Relaxed structures from a DFT study of the step O-H* + MoO2Cl2 → O-MoO2Cl* + HCl on amorphous InGaZnO4 with 6.9 OH per nm²

They can include metastable forms, forms that only their symmetry keeps from distorting, and reference structures, such as a clean host or a free molecule. Many lattices were held, and may come from another functional. Learned potentials proposed many of the starting structures, and made any amorphous part.

A slab (1 Cl, 12 Ga, 13 H, 12 In, 1 Mo, 57 O and 12 Zn atoms), relaxed in r2SCAN+rVV10 with the first 49 atoms held:
108
Lattice="10.829 0 0 0.3179 10.7511 0 0 0 23" pbc="T T F"
H 6.159 1.301 4.788
H 9.985 6.903 4.75
O 6.706 1.677 5.482
H 1.831 8.44 5.487
O 10.09 6.826 5.7
O 8.868 9.608 5.8
H 6.772 5.285 5.884
O 2.513 8.651 6.131
H 3.297 10.146 6.311
O 6.423 4.947 6.713
Zn 3.717 7.121 6.652
Zn 6.086 3.032 6.78
O 2.601 5.678 6.766
Zn 0.766 6.134 6.838
Ga 9.493 8.29 6.821
In 7.698 0.346 6.874
O 3.888 10.652 6.912
O 5.386 7.717 7.192
O 0.259 7.92 7.801
O 4.489 2.702 7.864
Ga 4.83 9.322 7.923
O 7.258 2.042 8.019
O 1.716 3.176 7.993
Zn 1.709 9.127 7.986
H 9.552 5.044 8.146
O 6.345 10.305 8.126
In 2.622 1.39 8.152
O 10.501 5.272 8.197
O 8.415 7.617 8.2
In 3.377 4.463 8.328
In 6.727 6.307 8.395
O 9.246 10.389 8.537
O 0.994 0.127 8.631
O 3.435 8.629 8.993
In 5.629 1.426 9.35
O 4.987 5.459 9.332
Ga 10.218 0.599 9.431
O 8.09 4.944 9.369
O 9.913 2.411 9.484
Zn 8.079 2.971 9.499
In 7.68 9.351 9.533
In 0.573 3.853 9.64
In 10.23 7.105 9.588
O 3.678 0.929 9.87
O 2.184 5.177 9.933
Zn 4.381 7.154 10.131
O 6.287 7.765 10.135
O 6.467 2.804 10.714
Zn 2.419 8.977 10.718
O 0.563 8.514 10.629
O 6.616 0.09 10.729
O 1.533 2.353 10.877
Zn 5.66 4.562 11.037
O 10.401 5.541 10.972
Ga 8.669 4.99 11.191
O 8.767 8.322 11.189
O 9.956 0.358 11.28
Ga 2.891 1.181 11.622
O 3.291 7.311 11.655
Ga 7.112 7.561 11.847
Ga 10.272 9.348 11.83
O 8.91 3.306 11.944
In 2.289 5.431 12.032
O 7.17 5.725 11.987
O 3.028 10.095 12.101
In 10.757 2.183 12.224
In 6.507 1.253 12.366
O 4.225 4.565 12.364
O 4.436 1.641 12.655
O 5.983 8.613 12.866
Zn 4.058 8.537 12.97
O 1.645 1.365 13.232
O 0.977 4.067 13.304
Ga 4.708 3.254 13.529
O 1.246 6.628 13.543
O 10.761 9.658 13.589
Ga 8.382 3.351 13.742
O 6.581 2.96 13.77
O 7.351 0.083 13.932
Zn 1.856 10.328 13.927
H 1.797 7.315 13.991
O 8.347 7.9 14.111
O 9.705 2.107 14.2
O 9.114 4.926 14.309
Ga 7.017 9.174 14.282
Zn 9.191 0.325 14.54
Ga 0.215 5.356 14.509
O 2.766 8.687 14.482
O 4.799 6.602 14.593
In 1.577 2.592 14.886
Zn 10.319 8.43 14.984
O 3.658 3.171 15.067
Ga 8.504 6.416 15.186
H 3.073 8.647 15.398
O 10.279 6.702 15.718
O 1.411 0.699 15.786
H 3.875 3.838 15.754
O 0.955 4.307 15.949
O 6.165 8.743 15.877
O 9.92 10.011 16.126
Mo 5.296 6.544 16.213
H 0.654 0.479 16.346
O 7.091 6.2 16.324
H 5.634 9.428 16.297
H 0.574 4.408 16.826
O 4.629 5.076 16.78
H 9.274 9.918 16.832
Cl 3.96 7.909 17.569

A slab (1 Cl, 12 Ga, 13 H, 12 In, 1 Mo, 57 O and 12 Zn atoms), relaxed in rev-vdW-DF2 with the first 49 atoms held:
108
Lattice="10.829 0 0 0.3179 10.7511 0 0 0 23" pbc="T T F"
H 6.159 1.301 4.788
H 9.985 6.903 4.75
O 6.706 1.677 5.482
H 1.831 8.44 5.487
O 10.09 6.826 5.7
O 8.868 9.608 5.8
H 6.772 5.285 5.884
O 2.513 8.651 6.131
H 3.297 10.146 6.311
O 6.423 4.947 6.713
Zn 3.717 7.121 6.652
Zn 6.086 3.032 6.78
O 2.601 5.678 6.766
Zn 0.766 6.134 6.838
Ga 9.493 8.29 6.821
In 7.698 0.346 6.874
O 3.888 10.652 6.912
O 5.386 7.717 7.192
O 0.259 7.92 7.801
O 4.489 2.702 7.864
Ga 4.83 9.322 7.923
O 7.258 2.042 8.019
O 1.716 3.176 7.993
Zn 1.709 9.127 7.986
H 9.552 5.044 8.146
O 6.345 10.305 8.126
In 2.622 1.39 8.152
O 10.501 5.272 8.197
O 8.415 7.617 8.2
In 3.377 4.463 8.328
In 6.727 6.307 8.395
O 9.246 10.389 8.537
O 0.994 0.127 8.631
O 3.435 8.629 8.993
In 5.629 1.426 9.35
O 4.987 5.459 9.332
Ga 10.218 0.599 9.431
O 8.09 4.944 9.369
O 9.913 2.411 9.484
Zn 8.079 2.971 9.499
In 7.68 9.351 9.533
In 0.573 3.853 9.64
In 10.23 7.105 9.588
O 3.678 0.929 9.87
O 2.184 5.177 9.933
Zn 4.381 7.154 10.131
O 6.287 7.765 10.135
O 6.467 2.804 10.714
Zn 2.419 8.977 10.718
O 0.555 8.518 10.649
O 6.587 0.073 10.755
O 1.538 2.366 10.926
O 10.413 5.538 10.993
Zn 5.636 4.557 11.066
Ga 8.67 4.984 11.212
O 8.76 8.317 11.228
O 9.945 0.363 11.301
Ga 2.91 1.189 11.652
O 3.294 7.304 11.671
Ga 7.094 7.552 11.863
Ga 10.276 9.348 11.883
O 8.913 3.31 12.016
O 7.159 5.71 12.02
In 2.265 5.419 12.066
O 3.02 10.096 12.119
In 10.767 2.176 12.291
In 6.54 1.25 12.402
O 4.217 4.561 12.415
O 4.455 1.63 12.7
O 5.993 8.58 12.939
Zn 4.063 8.556 12.981
O 1.666 1.367 13.308
O 0.985 4.07 13.391
Ga 4.709 3.248 13.595
O 1.224 6.653 13.589
O 10.762 9.667 13.655
O 6.592 2.947 13.834
Ga 8.394 3.371 13.833
O 7.332 0.07 14.013
H 1.812 7.324 14.043
Zn 1.872 10.328 14.014
O 9.721 2.11 14.285
O 8.37 7.906 14.292
Ga 7 9.15 14.391
O 9.117 4.938 14.458
O 2.795 8.665 14.525
Zn 9.162 0.333 14.635
Ga 0.239 5.369 14.615
O 4.869 6.494 14.735
In 1.595 2.579 14.993
Zn 10.338 8.444 15.084
O 3.697 3.142 15.167
Ga 8.524 6.422 15.385
H 3.123 8.614 15.444
O 1.467 0.673 15.904
H 3.929 3.804 15.871
O 10.329 6.714 15.865
O 6.122 8.738 15.989
O 1.018 4.323 16.065
O 10.002 10.065 16.236
H 0.655 0.444 16.403
Mo 5.308 6.498 16.383
H 5.568 9.433 16.387
O 7.12 6.213 16.557
H 0.586 4.387 16.934
O 4.656 5.014 16.965
H 9.364 9.964 16.962
Cl 3.889 7.875 17.649

A slab (1 Cl, 12 Ga, 13 H, 12 In, 1 Mo, 57 O and 12 Zn atoms), relaxed in PBEsol with the first 49 atoms held:
108
Lattice="10.829 0 0 0.3179 10.7511 0 0 0 23" pbc="T T F"
H 6.159 1.301 4.788
H 9.985 6.903 4.75
O 6.706 1.677 5.482
H 1.831 8.44 5.487
O 10.09 6.826 5.7
O 8.868 9.608 5.8
H 6.772 5.285 5.884
O 2.513 8.651 6.131
H 3.297 10.146 6.311
O 6.423 4.947 6.713
Zn 3.717 7.121 6.652
Zn 6.086 3.032 6.78
O 2.601 5.678 6.766
Zn 0.766 6.134 6.838
Ga 9.493 8.29 6.821
In 7.698 0.346 6.874
O 3.888 10.652 6.912
O 5.386 7.717 7.192
O 0.259 7.92 7.801
O 4.489 2.702 7.864
Ga 4.83 9.322 7.923
O 7.258 2.042 8.019
O 1.716 3.176 7.993
Zn 1.709 9.127 7.986
H 9.552 5.044 8.146
O 6.345 10.305 8.126
In 2.622 1.39 8.152
O 10.501 5.272 8.197
O 8.415 7.617 8.2
In 3.377 4.463 8.328
In 6.727 6.307 8.395
O 9.246 10.389 8.537
O 0.994 0.127 8.631
O 3.435 8.629 8.993
In 5.629 1.426 9.35
O 4.987 5.459 9.332
Ga 10.218 0.599 9.431
O 8.09 4.944 9.369
O 9.913 2.411 9.484
Zn 8.079 2.971 9.499
In 7.68 9.351 9.533
In 0.573 3.853 9.64
In 10.23 7.105 9.588
O 3.678 0.929 9.87
O 2.184 5.177 9.933
Zn 4.381 7.154 10.131
O 6.287 7.765 10.135
O 6.467 2.804 10.714
Zn 2.419 8.977 10.718
O 0.564 8.513 10.629
O 6.595 0.082 10.735
O 1.528 2.347 10.888
Zn 5.666 4.563 11.042
O 10.408 5.542 10.97
Ga 8.675 4.99 11.186
O 8.764 8.32 11.199
O 9.952 0.356 11.28
Ga 2.895 1.179 11.626
O 3.29 7.308 11.651
Ga 7.104 7.551 11.845
Ga 10.278 9.348 11.831
O 8.92 3.32 11.961
In 2.296 5.416 12.043
O 7.176 5.718 11.993
O 3.031 10.09 12.104
In 10.76 2.177 12.243
In 6.503 1.23 12.384
O 4.243 4.57 12.379
O 4.436 1.633 12.666
O 5.985 8.58 12.898
Zn 4.06 8.546 12.951
O 1.654 1.349 13.246
O 0.987 4.049 13.328
Ga 4.714 3.245 13.536
O 1.285 6.595 13.58
O 10.762 9.64 13.595
O 6.588 2.927 13.781
Ga 8.385 3.342 13.757
O 7.321 0.049 13.972
H 1.838 7.318 14.012
Zn 1.857 10.321 13.961
O 9.69 2.074 14.194
O 8.36 7.88 14.187
Ga 7.008 9.13 14.331
O 9.123 4.888 14.4
Zn 9.165 0.297 14.528
O 2.763 8.65 14.463
Ga 0.242 5.337 14.55
O 4.866 6.582 14.633
In 1.618 2.574 14.907
Zn 10.314 8.423 15.002
O 3.693 3.17 15.093
Ga 8.524 6.391 15.261
H 3.087 8.583 15.385
O 1.439 0.676 15.81
H 3.92 3.858 15.783
O 10.31 6.697 15.754
O 6.186 8.709 15.945
O 0.989 4.28 15.991
O 10.016 10.047 16.128
H 0.598 0.445 16.264
Mo 5.325 6.523 16.263
H 5.601 9.379 16.34
O 7.117 6.178 16.409
H 0.51 4.297 16.836
O 4.633 5.046 16.805
H 9.389 9.967 16.866
Cl 3.952 7.896 17.559
